Computed values

quartz (silica) (No. 154), Cu in an interstitial position complexed with a Ga dopant on a Si site, ground-state configuration in each charge state; HSE06 (remark: not checked against measurements); relaxation volume ΔV_rel of the 0 charge state 21.9 Å3; rate of change of formation energy with (001) in-plane biaxial tensile strain at charge 0 -100 meV/%; minimum ∂E_form/∂ε over orientations, uniaxial tension along [100] with lateral relaxation, charge state 0 -60 meV/%; dE_f/dε for uniaxial stress ∥ [100] (ε > 0 in tension, q = 0, max. over orientations) -27 meV/%
cubic calcium fluoride, native F interstitial complexed with a native F interstitial, ground-state configuration in each charge state; r2SCAN (remark: the spin is unsure; not checked against measurements); trace of the relaxation volume tensor for q = +1, EF at the VBM 18.0 Å3; relaxation volume (charge state +1, electron reservoir at the CBM) 28.8 Å3
zincblende gallium phosphide, Ga vacancy defect complexed with a N dopant on a P site, ground-state configuration in each charge state; HSE06 (remark: not checked against measurements); trace of the relaxation volume tensor for q = -1, EF at the VBM -22.3 Å3; relaxation volume (charge state -1, electron reservoir at the CBM) -19.1 Å3; change in formation energy per unit tensile biaxial strain in the (001) plane for charge state -1 with the Fermi level at the valence band maximum 139 meV/%; lowest slope of formation energy vs. tensile strain among defect orientations, uniaxial stress along [110], charge -1, Fermi level at the valence band maximum 19 meV/%; upper limit over orientations of the formation energy vs. tensile strain slope, uniaxial stress along [110], charge -1, Fermi energy at the valence band edge 117 meV/%
Si2N2O (Cmc21), interstitial Au, in the lowest form on its migration path; HSE06 (remark: a rival form or path lies close; not checked against measurements); trace of the relaxation volume tensor for q = -1, EF at the VBM 13.2 Å3; relaxation volume (charge state -1, electron reservoir at the CBM) 4.0 Å3
rutile GeO2 (P42/mnm), Hg on Ge's site, in its lowest form at each charge; HSE06 (remark: not checked against measurements); relaxation volume ΔV_rel of the 0 charge state 11.3 Å3
zincblende gallium arsenide (No. 216), B dopant on a Ga site complexed with As on the Ga site, ground-state configuration in each charge state; DD-r2SCAN; trace of the relaxation volume tensor for q = +2, EF at the VBM -14.1 Å3; relaxation volume (charge state +2, electron reservoir at the CBM) 22.4 Å3; lowest (most negative or least positive) strain derivative of the formation energy among defect orientations, (001) biaxial tension, charge state +2, Fermi level at the valence band maximum 73 meV/%; maximum dE_f/dε over defect orientations for biaxial tensile strain in the (001) plane, q = +2, EF at the VBM 81 meV/%; lowest slope of formation energy vs. tensile strain among defect orientations, uniaxial stress along [110], charge +2, Fermi level at the valence band maximum 34 meV/%; upper limit over orientations of the formation energy vs. tensile strain slope, uniaxial stress along [110], charge +2, Fermi energy at the valence band edge 41 meV/%
cubic aluminum nitride (No. 216), N-site Sb at the (111) ISF, net charge 0 e; r2SCAN (VASP); V_rel (far from the fault) 25.0 Å3
o-hafnium oxide (No. 29), H in an interstitial position complexed with a Ta dopant on a Hf site, ground-state configuration in each charge state; r2SCAN (remark: not checked against measurements); trace of the relaxation volume tensor for q = -1, EF at the VBM 2.6 Å3; relaxation volume (charge state -1, electron reservoir at the CBM) 0.8 Å3
wurtzite ZnO (P63mc), Cu on Zn's site next to Ga on Zn's site, in its lowest form at each charge; HSE06 (remark: not checked against measurements); relaxation volume ΔV_rel of the 0 charge state 1.2 Å3; rate of change of formation energy with (001) in-plane biaxial tensile strain at charge 0 -4 meV/%; minimum ∂E_form/∂ε over orientations, uniaxial tension along [100] with lateral relaxation, charge state 0 -7 meV/%; dE_f/dε for uniaxial stress ∥ [100] (ε > 0 in tension, q = 0, max. over orientations) 3 meV/%
cubic yttrium oxide (No. 206), native O interstitial complexed with a Hf dopant on an Y site, ground-state configuration in each charge state; r2SCAN (remark: not checked against measurements); trace of the relaxation volume tensor for q = +1, EF at the VBM -0.3 Å3; relaxation volume (charge state +1, electron reservoir at the CBM) 4.0 Å3; lowest (most negative or least positive) strain derivative of the formation energy among defect orientations, (001) biaxial tension, charge state +1, Fermi level at the valence band maximum -41 meV/%; maximum dE_f/dε over defect orientations for biaxial tensile strain in the (001) plane, q = +1, EF at the VBM 40 meV/%; lowest slope of formation energy vs. tensile strain among defect orientations, uniaxial stress along [110], charge +1, Fermi level at the valence band maximum -62 meV/%; upper limit over orientations of the formation energy vs. tensile strain slope, uniaxial stress along [110], charge +1, Fermi energy at the valence band edge 46 meV/%
cubic purple plague (No. 225), Ar in an interstitial position, most favorable position, Ar surrounded by 8 Al and 6 Au atoms; r2SCAN (remark: rough, from a coarse k-mesh); relaxation volume ΔV_rel 21.5 Å3
CuAu-I ordered InGaAs₂, Te dopant on an As site complexed with a Be dopant on a Ga site, alloy with ordered site occupancies, energetically preferred defect structure taken separately for each charge; r2SCAN (remark: not checked against measurements); relaxation volume ΔV_rel of the 0 charge state -0.1 Å3; rate of change of formation energy with (001) in-plane biaxial tensile strain at charge 0 1 meV/%; strain coefficient of the formation energy (tension positive) for uniaxial loading along [100] of the tetragonal cell with free lateral relaxation, most negative or least positive over orientations, charge 0 -9 meV/%; maximum strain derivative of the defect formation energy over orientations, uniaxial tension along [100] of the tetragonal cell, charge state 0 10 meV/%